Q: What does DFT (PBEsol) give for the band of the rock of CH3 bonded to Si (mixed with the rock of CH3 bonded to Mo and Si; the higher in wavenumber of 2 such; one mode per cell) at the reacting site after the step SiHMe3 → SiMe3* + H* on uncovered (110) face of molybdenum (computational cell 1.1 nm² in area) (remark: such values missed their lab check in r2SCAN+rVV10; the product may have lower forms)?
A: The harm. freq. is 791 cm^-1.

Q: What does r2SCAN+rVV10 give for the reaction S-S + CH3OH → S-OCH3 + H-S of one molecule with one S-S bond in GeS2 (amorphous) (scissile homonuclear S–S bond of 2.06 Å, picked for low TS energy, attacked S bound to 1 S and 1 Ge, leaving S bound to 1 S and 1 Ge at an angle of 100° to the bond) (remark: barely checked against measurements; a learned potential made the glass; other bonds change too; probably about 0.2 eV too low, to judge by coupled cluster on molecules; the highest of 2 saddles; a higher saddle may lie on the way)?
A: The energy of the transition state with respect to the separated reactants (free molecule and glass) is 2.25 eV and the reaction barrier measured from the molecule's most stable state beside the bond is 2.91 eV.

Q: What does r2SCAN+rVV10//rev-vdW-DF2 give for the CH3CH adsorbate on the Hf/N-terminated HfN(100) facet (remark: the same calculation in rev-vdW-DF2 missed its lab check)?
A: The formation energy referenced to gas-phase CH4 and H2 is 1.72 eV.

Q: What does r2SCAN+rVV10//rev-vdW-DF2 give for the decomposition of CH3C(CH2)NCH* into CH2C(CH2)NCH* and H* over Ni/Si-terminated NiSi(010) (lattice constants ordered b < a < c) (remark: the same calculation in rev-vdW-DF2 missed its lab check)?
A: The activation energy (E_a) relative to the adsorbed reactant state is 1.04 eV.

Q: What does DFT (PBEsol) give for the band of the antisymmetric N-C stretch of CH3 bonded to N (3 modes per cell) at the reacting site after the step Ge-O-H* + Hf(NMe2)4 → Ge-O-Hf(NMe2)3* + HNMe2 (earlier: GeCl4 binds at O-H and loses Cl as HCl, then H2O replaces the grafted group's Cl with OH, releasing HCl (three times)) on low-cristobalite SiO2(101) (single-silanol coverage: 4.9 nm⁻²) (computational cell 1.6 nm² in area) (remark: such values missed their lab check in r2SCAN+rVV10; the product may have lower forms)?
A: The harmonic band position averaged over modes with intensities as weights is 1167 cm^-1.

Q: What does r2SCAN+rVV10 give for lone copper adatom on suspended monolayer 1H-WSe2 with a tungsten monovacancy (remark: not checked against measurements; assumes that the spin changes freely; leaving the opening costs more)?
A: The top-to-bottom penetration barrier (E_b) from the as-landed adsorbed state is 0.08 eV and the penetration barrier from below, relative to the landing site is 0.08 eV.

Q: What does LC-ωPBE-D3(BJ)/SMD//B3LYP-D4 give for the attack of two HF on the Si–N bond of Si(OSiH3)2(NH2)–NHSiH3 (SiON cluster model) in water (with 3 extra water molecules treated explicitly, 1 mol L⁻¹ preassembled etchant, via an associative pathway) (remark: this method missed its lab check; in ωB97M-V/SMD it lies below a neighboring minimum, so is no barrier from that side)?
A: The TS3 free energy referenced to the free reactants (Si-F bond making, 25 °C) is -18.7 kJ/mol and the G_rel of the 4th TS (Si–N bond-breaking step, 25 °C, separated reactants as reference) is -46.9 kJ/mol.

Q: What does r2SCAN ΔSCF on r2SCAN+rVV10 geometries give for a C atom (in C6H18N3Sn; bonded to 3 H and N; one of 6 alike) of the adsorbed product of the step O-H* + Sn(NMe2)4 → O-Sn(NMe2)3* + HNMe2 on hydroxylated wurtzite ZnO(10-10) (OH_t 3.0 nm⁻², OH_br 3.0 nm⁻², H2O 3.0 nm⁻²) (surface coverage 0.75 nm⁻²) (remark: not checked against measurements; the product may have lower forms)?
A: The C 1s BE shift vs. C bonded to 3 H and N in Sn(NMe2)4(g) is -0.75 eV, the ΔBE_initial(C 1s) vs. C bonded to 3 H and N in Sn(NMe2)4(g) is -0.04 eV and the final-state effect in the C 1s core-level binding energy shift with respect to C coordinated to 3 H and N in gas-phase TDMASn is -0.71 eV.

Q: What does DD-PBE0 on HSE06 geometries give for a N(O)-C(N) pair in sinoite (Si2N2O) (charge -1, spin 1/2, about C1 symmetry, nucleus: Si with 1 O at 1.63 Å, 2 N at 1.72 to 1.74 Å and 1 C at 1.79 Å, 1.79 Å from the atom with the most spin) (remark: the isotropic part lacks core polarization)?
A: The ²⁹Si Fermi contact term is 39.4 MHz and the ²⁹Si anisotropic HFCC A_aniso (A∥ = A_iso + 2A_aniso) is -1.68 MHz.

Task: estimate the DFT (r2SCAN) result for α-Ga2O3 (R-3c) doped with In on 6.25% of the Ga sites (2.6×10²¹ cm⁻³) (periodically doped with neutral impurities, r2SCAN cell parameters from before doping, excluding SOC) (remark: not checked against measurements).
Answer: folding-corrected conduction band slope dE/dk relative to the undoped band's, at the energy one electron per dopant would fill up to 1, conduction-band spectral weight after unfolding, at the energy one electron per impurity atom would reach 98 %, In character of the CB (at E_F for 1 e⁻ per dopant) 5.9 % and wavefunction weight of the undoped conduction band on the replaced atom, at the nominal Fermi level for one electron per impurity atom 3.2 %

Task: estimate the r2SCAN with HSE06 band edges result for Pd(Ba) in rhombohedral BaTiO3 (remark: a charge may not be stable; such peaks were too low in GaN).
Answer: vertical emission energy for radiative electron capture by the +1 state 1.69 eV

Q: What does harmonic transition-state theory on r2SCAN+rVV10//rev-vdW-DF2 give for the reaction Ru(hfac)2(CO)2* → Ru(CF3C(O)CC(CF3)O)(hfac)(CO)2* + H* on Ru(0001) precovered with 0.6 hfac per nm² (1.59 nm² cell, hfac: hexafluoroacetylacetonate) (remark: the same calculation in rev-vdW-DF2 missed its lab check on clean surfaces' barriers; an adsorbed state may be short-lived; may be too fast, as any rise to the separated fragments isn't counted)?
A: The log10 of the forward rate constant in s⁻¹ at 200 °C is 5.1, the log10 of the forward rate constant in s⁻¹ at 300 °C is 6.6 and the log10 of the forward rate constant in s⁻¹ at 400 °C is 7.6.